First-principles data

AlNSc<sub>2</sub>Zr in P4/mmm / r2SCAN meta-GGA / density of electronic states at ε<sub>F</sub>: 0.49 per eV per atom
Ba<sub>2</sub>GePd<sub>4</sub>Sn<sub>3</sub> in P-4m2 / r2SCAN meta-GGA / density of electronic states at ε<sub>F</sub>: 0.54 per eV per atom
CaRh<sub>2</sub>V in P4/mmm / r2SCAN meta-GGA / density of electronic states at ε<sub>F</sub>: 0.43 per eV per atom
La<sub>10</sub>Si<sub>17</sub> in Imm2 / r2SCAN meta-GGA / density of electronic states at ε<sub>F</sub>: 0.33 per eV per atom
Al<sub>3</sub>C<sub>3</sub>Mo<sub>2</sub>Sc<sub>4</sub> in C2/c / r2SCAN meta-GGA / density of electronic states at ε<sub>F</sub>: 0.41 per eV per atom
AgInSr in Imm2 / r2SCAN meta-GGA / density of electronic states at ε<sub>F</sub>: 0.50 per eV per atom
Al<sub>3</sub>Ni<sub>12</sub>Ti in P4/mmm / r2SCAN meta-GGA / density of electronic states at ε<sub>F</sub>: 0.58 per eV per atom
Eu3Ni13B2 in P6/mmm / r2SCAN meta-GGA / density of electronic states at ε<sub>F</sub>: 1.09 per eV per atom
La<sub>3</sub>Rh in Pnma / r2SCAN meta-GGA / density of electronic states at ε<sub>F</sub>: 1.00 per eV per atom
Pd4SbP in Cmc21 / r2SCAN meta-GGA / density of electronic states at ε<sub>F</sub>: 0.31 per eV per atom
Ni<sub>2</sub>RhSc<sub>4</sub>Zn in R-3m / r2SCAN meta-GGA / density of electronic states at ε<sub>F</sub>: 0.59 per eV per atom
Ge<sub>3</sub>MnPt<sub>4</sub>Sr<sub>2</sub> in P-4m2 / r2SCAN meta-GGA / density of electronic states at ε<sub>F</sub>: 0.42 per eV per atom